We ran r²SCAN on K2TeIBr3 in Fmm2, orthorhombic and found that its electron effective mass is 0.55 electron masses.
We ran PBEsol+DMFT on the (0001) facet of CrRu3 in P6_3/mmc, hexagonal (4.2-Å-thick slab) and found that its largest lasting moment of a d shell in the paramagnet is 0.747 μB, its largest instantaneous moment of a d shell is 2.270 μB and its mass enhancement of the quasiparticles is 1.413.
We ran GGA-PBEsol on Sc4SbS3 in P6_3/mmc, hexagonal and found that its density of states within about 0.4 eV of the Fermi level is 0.492 states/eV per atom.
We ran MACE-MPA-0 (machine-learned potential) on C(i) (q = 0) in MgWRh6 in P4/mmm, tetragonal (32 atoms per supercell, pure elements as reference) and found that its formation energy is 0.28 eV.
We ran r²SCAN on Ba5SrTi4O14 in Amm2, orthorhombic and found that its electron effective mass is 0.68 electron masses.
We ran GGA-PBEsol on NiZnGeO4 in Cmcm, orthorhombic (remark: not the ground state) and found that its shear modulus (Hill average) is 55.26 GPa, its Young's modulus (Hill average) is 148.4 GPa, its largest spin moment on one atom is 1.590 μB and its Poisson's ratio (Hill average) is 0.343.
We ran r²SCAN on Ti4NbN5 in Fmmm (remark: doubtful: the k-mesh, or the interpolation on it, may be too coarse) and found that its lattice constant a is 4.278 Å and its lattice constant b is 4.286 Å.
When RuCuZn2 in Fm-3m, cubic is calculated with PET-OMat-S (machine-learned potential), the lowest optical phonon at the zone centre (negative if imaginary) is 153.0 cm⁻¹.
When O(i) (q = 0) in Cu2NiSnO4 in P2/m, monoclinic (32 atoms/cell) is calculated with HISS, the theoretical widest gap near the Fermi level is 0.770 eV, the theoretical gap between filled and empty levels is 0.770 eV, the net spin moment of the cell is 10 μB and the largest spin moment on one atom is 1.761 μB.
We ran LC-ωPBE on H(i) (q = 0) in TlGeVCl6 in P312, trigonal (27 atoms/cell) (remark: doubtful) and found that its theoretical widest gap near the Fermi level is 5.768 eV.
When the (101) facet of BaIr2B2 in I4/mmm, tetragonal (7.4-Å-thick slab) is calculated with r²SCAN, the work function is 4.23 eV.
We ran GGA-PBEsol on the (10-10) facet of MgCd2Zn3S6 in P31m, trigonal (5.9-Å-thick slab) and found that its surface energy is 0.43 J/m².
When Co substituting for Ru in MnRuNiAl in F-43m (1 in 8) is calculated with rVV10, the substitution energy is -0.13 eV.
We ran AM05 on BaCaTe4 in P4/nbm and found that its theoretical band gap is 0.19 eV.
We ran r²SCAN on Cd substituting for Ge in pyrite-type GeN2 in Pa-3 (1 in 8) and found that its lattice constant a is 4.761 Å, its mean distance from the doped site to its 6 nearest neighbours is 2.200 Å and its change in volume per atom is 5.098 %.
We ran r2SCAN+D3(BJ)-ATM on Sc2Se3 in P2_1/m, monoclinic and found that its volume is 24.3 Å³ per atom.
We ran r²SCAN on Fe5Co4 in I4/mmm, tetragonal (remark: without LO-TO splitting) and found that its highest zone-center phonon is 320 cm⁻¹.
We ran AM05 on CoNi2Cu3Al6 in Cmmm, orthorhombic and found that its density of states within about 0.4 eV of the Fermi level is 0.322 states/eV per atom.
We ran DFT-LDA on the (001) facet of PtSbAs in P2_1/c, monoclinic (9.4-Å-thick slab) and found that its density of states within about 0.2 eV of the Fermi level is 0.385 states/eV per atom.
We ran PBEsol+DMFT on NbCo2Ga in Fm-3m, cubic and found that its largest lasting moment of a d shell in the paramagnet is 0.550 μB, its largest instantaneous moment of a d shell is 1.695 μB and its mass enhancement of the quasiparticles is 2.001.
We ran AM05 on CaYSc2Se4 in P2/m and found that its density of states within about 0.4 eV of the Fermi level is 0.525 states/eV per atom.
When Zr2VSe6 in C2/m is calculated with HSE06+D3(BJ), the formation energy is -1.26 eV per atom.
We ran HSE on the (010) facet of La6GeSe5 in C2/m, monoclinic (12.8-Å-thick slab) and found that its theoretical band gap is 0.00 eV.
When the (100) facet of Rb2PdH4 in P4_2/mnm, tetragonal (14.5-Å-thick slab) is calculated with r²SCAN, the electron affinity is 1.39 eV.